Computed values

[HSE] HfO2 (space group Pca21), Sr on Hf's site next to Ti on Hf's site, in its lowest form at each charge (remark: not checked against measurements): E_f(strained) − E_f(unstrained) for q = -2 at EF = E_VBM, hydrostatic ΔV/V0 = -1.5% = 233 meV, E_f(strained) − E_f(unstrained) for q = -2 at EF = E_VBM, hydrostatic ΔV/V0 = +1.5% = -242 meV, formation enthalpy change of the defect in charge state -2 with -2% equibiaxial strain in the (001) plane, Fermi energy at the valence-band edge = 287 meV, formation enthalpy change of the defect in charge state -2 with +2% equibiaxial strain in the (001) plane, Fermi energy at the valence-band edge = -447 meV, strain-induced shift in formation energy for charge state q = -2 with EF at the valence band maximum, uniaxial stress along [100], ε = -1% = 32 meV, strain-induced shift in formation energy for charge state q = -2 with EF at the valence band maximum, uniaxial stress along [100], ε = +1% = -47 meV